First-principles data

Formula, Symmetry, Case, Functional, Remark, Result
AuBS2, C2/c, electrons, HSE06 with spin–orbit coupling, -, absolute Seebeck coefficient S(T = 900 K) at doping level N = 1e+18 cm⁻³ -763 μV/K; absolute Seebeck coefficient S(T = 900 K) at doping level N = 1e+19 cm⁻³ -565 μV/K; absolute Seebeck coefficient S(T = 900 K) at doping level N = 1e+20 cm⁻³ -367 μV/K; absolute Seebeck coefficient S(T = 900 K) at doping level N = 1e+21 cm⁻³ -169 μV/K
Ba3La4O9, R3, electrons, r2SCAN with spin–orbit coupling, -, absolute Seebeck coefficient S(T = 900 K) at doping level N = 1e+18 cm⁻³ -586 μV/K; absolute Seebeck coefficient S(T = 900 K) at doping level N = 1e+19 cm⁻³ -388 μV/K; absolute Seebeck coefficient S(T = 900 K) at doping level N = 1e+20 cm⁻³ -198 μV/K; absolute Seebeck coefficient S(T = 900 K) at doping level N = 1e+21 cm⁻³ -30 μV/K
Hg2CdSeS2, "Cmc21, #36", CB electrons, HSE06 with spin–orbit coupling, -, absolute Seebeck coefficient S(T = 900 K) at doping level N = 1e+18 cm⁻³ -324 μV/K; absolute Seebeck coefficient S(T = 900 K) at doping level N = 1e+19 cm⁻³ -156 μV/K
LiCl·H2O, "Cmcm, #63", CB electrons, r2SCAN with spin–orbit coupling, -, absolute Seebeck coefficient S(T = 900 K) at doping level N = 1e+18 cm⁻³ -541 μV/K; absolute Seebeck coefficient S(T = 900 K) at doping level N = 1e+19 cm⁻³ -345 μV/K; absolute Seebeck coefficient S(T = 900 K) at doping level N = 1e+20 cm⁻³ -162 μV/K
SiO2, "P6322, #182", CB electrons, r2SCAN with spin–orbit coupling, -, absolute Seebeck coefficient S(T = 900 K) at doping level N = 1e+18 cm⁻³ -564 μV/K; absolute Seebeck coefficient S(T = 900 K) at doping level N = 1e+19 cm⁻³ -367 μV/K; absolute Seebeck coefficient S(T = 900 K) at doping level N = 1e+20 cm⁻³ -181 μV/K
α-V2O5, -, holes, r2SCAN with spin–orbit coupling, -, absolute Seebeck coefficient S(T = 900 K) at doping level N = 1e+18 cm⁻³ 847 μV/K; absolute Seebeck coefficient S(T = 900 K) at doping level N = 1e+19 cm⁻³ 648 μV/K; absolute Seebeck coefficient S(T = 900 K) at doping level N = 1e+20 cm⁻³ 450 μV/K; absolute Seebeck coefficient S(T = 900 K) at doping level N = 1e+21 cm⁻³ 256 μV/K
InN, -, holes, r2SCAN with spin–orbit coupling, "The undoped crystal's own electrons and holes change the coefficient by 10 μV/K or more up to 10¹⁹ per cm³ at 300 K, up to 10²⁰ at 600 K and up to 10²⁰ at 900 K, and the second set's often at heavier doping and lower temperature too. Those values, of which some even have their sign reversed, hang on the gap, and on giving electrons and holes the same relaxation time. r2SCAN usually makes a gap too narrow. HSE06 gives these bands a gap of 0.68 eV", absolute Seebeck coefficient S(T = 900 K) at doping level N = 1e+18 cm⁻³ -81 μV/K; absolute Seebeck coefficient S(T = 900 K) at doping level N = 1e+19 cm⁻³ -52 μV/K; absolute Seebeck coefficient S(T = 900 K) at doping level N = 1e+20 cm⁻³ 221 μV/K; absolute Seebeck coefficient S(T = 900 K) at doping level N = 1e+21 cm⁻³ 182 μV/K
Sr2LaTaN4, Pmn21, electrons, r2SCAN with spin–orbit coupling, -, absolute Seebeck coefficient S(T = 900 K) at doping level N = 1e+18 cm⁻³ -671 μV/K; absolute Seebeck coefficient S(T = 900 K) at doping level N = 1e+19 cm⁻³ -473 μV/K; absolute Seebeck coefficient S(T = 900 K) at doping level N = 1e+20 cm⁻³ -278 μV/K; absolute Seebeck coefficient S(T = 900 K) at doping level N = 1e+21 cm⁻³ -106 μV/K
KZn(BH4)Cl2, "P21/m, #11", holes, HSE06 with spin–orbit coupling, -, absolute Seebeck coefficient S(T = 900 K) at doping level N = 1e+18 cm⁻³ 776 μV/K; absolute Seebeck coefficient S(T = 900 K) at doping level N = 1e+19 cm⁻³ 577 μV/K; absolute Seebeck coefficient S(T = 900 K) at doping level N = 1e+20 cm⁻³ 378 μV/K; absolute Seebeck coefficient S(T = 900 K) at doping level N = 1e+21 cm⁻³ 177 μV/K
LaZn2PN4, I-42m, electrons, HSE06 with spin–orbit coupling, -, absolute Seebeck coefficient S(T = 900 K) at doping level N = 1e+18 cm⁻³ -506 μV/K; absolute Seebeck coefficient S(T = 900 K) at doping level N = 1e+19 cm⁻³ -311 μV/K; absolute Seebeck coefficient S(T = 900 K) at doping level N = 1e+20 cm⁻³ -146 μV/K
Cu2HgSnTe3Se, Cm, holes, HSE06 with spin–orbit coupling, -, absolute Seebeck coefficient S(T = 900 K) at doping level N = 1e+18 cm⁻³ -85 μV/K; absolute Seebeck coefficient S(T = 900 K) at doping level N = 1e+19 cm⁻³ 26 μV/K; absolute Seebeck coefficient S(T = 900 K) at doping level N = 1e+20 cm⁻³ 211 μV/K; absolute Seebeck coefficient S(T = 900 K) at doping level N = 1e+21 cm⁻³ 95 μV/K
CuHg2AlSe4, "I-4, #82", holes, r2SCAN with spin–orbit coupling, "The undoped crystal's own electrons and holes change the coefficient by 10 μV/K or more up to 10¹⁸ per cm³ at 300 K, up to 10¹⁹ at 600 K and up to 10²⁰ at 900 K, and the second set's often at heavier doping and lower temperature too. Those values, of which some even have their sign reversed, hang on the gap, and on giving electrons and holes the same relaxation time. r2SCAN usually makes a gap too narrow. HSE06 gives these bands a gap of 0.82 eV", absolute Seebeck coefficient S(T = 900 K) at doping level N = 1e+18 cm⁻³ -86 μV/K; absolute Seebeck coefficient S(T = 900 K) at doping level N = 1e+19 cm⁻³ -29 μV/K; absolute Seebeck coefficient S(T = 900 K) at doping level N = 1e+20 cm⁻³ 283 μV/K; absolute Seebeck coefficient S(T = 900 K) at doping level N = 1e+21 cm⁻³ 172 μV/K
TeO2, P-1, electrons, HSE06 with spin–orbit coupling, -, absolute Seebeck coefficient S(T = 900 K) at doping level N = 1e+18 cm⁻³ -747 μV/K; absolute Seebeck coefficient S(T = 900 K) at doping level N = 1e+19 cm⁻³ -548 μV/K; absolute Seebeck coefficient S(T = 900 K) at doping level N = 1e+20 cm⁻³ -351 μV/K; absolute Seebeck coefficient S(T = 900 K) at doping level N = 1e+21 cm⁻³ -156 μV/K
rhombohedral perovskite CsGeBr3, -, CB electrons, HSE06 with spin–orbit coupling, -, absolute Seebeck coefficient S(T = 900 K) at doping level N = 1e+18 cm⁻³ -592 μV/K; absolute Seebeck coefficient S(T = 900 K) at doping level N = 1e+19 cm⁻³ -399 μV/K; absolute Seebeck coefficient S(T = 900 K) at doping level N = 1e+20 cm⁻³ -232 μV/K; absolute Seebeck coefficient S(T = 900 K) at doping level N = 1e+21 cm⁻³ -108 μV/K
SrYAuTe3, "P21/m, #11", CB electrons, HSE06 with spin–orbit coupling, -, absolute Seebeck coefficient S(T = 900 K) at doping level N = 1e+18 cm⁻³ -463 μV/K; absolute Seebeck coefficient S(T = 900 K) at doping level N = 1e+19 cm⁻³ -339 μV/K; absolute Seebeck coefficient S(T = 900 K) at doping level N = 1e+20 cm⁻³ -161 μV/K
TiS3, "Cmcm, #63", holes, r2SCAN with spin–orbit coupling, "The undoped crystal's own electrons and holes change the coefficient by 10 μV/K or more up to 10¹⁹ per cm³ at 600 K and up to 10¹⁹ at 900 K, and the second set's often at heavier doping and lower temperature too. Those values hang on the gap, and on giving electrons and holes the same relaxation time. r2SCAN usually makes a gap too narrow. HSE06 gives these bands a gap of 1.00 eV", absolute Seebeck coefficient S(T = 900 K) at doping level N = 1e+18 cm⁻³ 38 μV/K; absolute Seebeck coefficient S(T = 900 K) at doping level N = 1e+19 cm⁻³ 160 μV/K; absolute Seebeck coefficient S(T = 900 K) at doping level N = 1e+20 cm⁻³ 250 μV/K; absolute Seebeck coefficient S(T = 900 K) at doping level N = 1e+21 cm⁻³ 124 μV/K
BaAg2TiF8, "P2/m, #10", holes, HSE06 with spin–orbit coupling, "The holes are so heavy that they may hop rather than move in bands, which the calculation assumes", absolute Seebeck coefficient S(T = 900 K) at doping level N = 1e+18 cm⁻³ 798 μV/K; absolute Seebeck coefficient S(T = 900 K) at doping level N = 1e+19 cm⁻³ 600 μV/K; absolute Seebeck coefficient S(T = 900 K) at doping level N = 1e+20 cm⁻³ 400 μV/K; absolute Seebeck coefficient S(T = 900 K) at doping level N = 1e+21 cm⁻³ 195 μV/K
Sr6Y2Al4O15, "C2, #5", CB electrons, HSE06 with spin–orbit coupling, -, absolute Seebeck coefficient S(T = 900 K) at doping level N = 1e+18 cm⁻³ -527 μV/K; absolute Seebeck coefficient S(T = 900 K) at doping level N = 1e+19 cm⁻³ -331 μV/K; absolute Seebeck coefficient S(T = 900 K) at doping level N = 1e+20 cm⁻³ -150 μV/K
CaPdSeO6, "P312, #149", CB electrons, HSE06 with spin–orbit coupling, -, absolute Seebeck coefficient S(T = 900 K) at doping level N = 1e+18 cm⁻³ -824 μV/K; absolute Seebeck coefficient S(T = 900 K) at doping level N = 1e+19 cm⁻³ -625 μV/K; absolute Seebeck coefficient S(T = 900 K) at doping level N = 1e+20 cm⁻³ -427 μV/K; absolute Seebeck coefficient S(T = 900 K) at doping level N = 1e+21 cm⁻³ -229 μV/K
Sr3ZnNb2O9, "P-3m1, #164", holes, r2SCAN with spin–orbit coupling, -, absolute Seebeck coefficient S(T = 900 K) at doping level N = 1e+18 cm⁻³ 849 μV/K; absolute Seebeck coefficient S(T = 900 K) at doping level N = 1e+19 cm⁻³ 650 μV/K; absolute Seebeck coefficient S(T = 900 K) at doping level N = 1e+20 cm⁻³ 452 μV/K; absolute Seebeck coefficient S(T = 900 K) at doping level N = 1e+21 cm⁻³ 254 μV/K
CuC2N3, "Cmcm, #63", holes, r2SCAN with spin–orbit coupling, -, absolute Seebeck coefficient S(T = 900 K) at doping level N = 1e+18 cm⁻³ 866 μV/K; absolute Seebeck coefficient S(T = 900 K) at doping level N = 1e+19 cm⁻³ 667 μV/K; absolute Seebeck coefficient S(T = 900 K) at doping level N = 1e+20 cm⁻³ 469 μV/K; absolute Seebeck coefficient S(T = 900 K) at doping level N = 1e+21 cm⁻³ 272 μV/K
K2PtH4, "P42/mnm, #136", CB electrons, r2SCAN with spin–orbit coupling, -, absolute Seebeck coefficient S(T = 900 K) at doping level N = 1e+18 cm⁻³ -740 μV/K; absolute Seebeck coefficient S(T = 900 K) at doping level N = 1e+19 cm⁻³ -541 μV/K; absolute Seebeck coefficient S(T = 900 K) at doping level N = 1e+20 cm⁻³ -344 μV/K; absolute Seebeck coefficient S(T = 900 K) at doping level N = 1e+21 cm⁻³ -158 μV/K
ZnIn2SeS3, "P2/m, #10", CB electrons, HSE06 with spin–orbit coupling, -, absolute Seebeck coefficient S(T = 900 K) at doping level N = 1e+18 cm⁻³ -473 μV/K; absolute Seebeck coefficient S(T = 900 K) at doping level N = 1e+19 cm⁻³ -287 μV/K; absolute Seebeck coefficient S(T = 900 K) at doping level N = 1e+20 cm⁻³ -165 μV/K
Ba5Nb4O15, "P-3m1, #164", CB electrons, r2SCAN with spin–orbit coupling, -, absolute Seebeck coefficient S(T = 900 K) at doping level N = 1e+18 cm⁻³ -781 μV/K; absolute Seebeck coefficient S(T = 900 K) at doping level N = 1e+19 cm⁻³ -583 μV/K; absolute Seebeck coefficient S(T = 900 K) at doping level N = 1e+20 cm⁻³ -386 μV/K; absolute Seebeck coefficient S(T = 900 K) at doping level N = 1e+21 cm⁻³ -198 μV/K